Simulation summary

With r²SCAN, we obtain for MoAl3 in Immm an rms Fermi velocity of 3.94 10⁵ m/s, a plasma frequency along the a axis of 2.81 eV, an intraband plasma frequency for b-axis polarisation of 3.18 eV and a plasma energy along the c direction of 3.10 eV.

With r²SCAN, we obtain for D03 Cu3Sb an rms Fermi velocity of 7.14 10⁵ m/s, a plasma frequency along the a axis of 4.79 eV, an intraband plasma frequency for b-axis polarisation of 4.79 eV and a plasma energy along the c direction of 4.79 eV.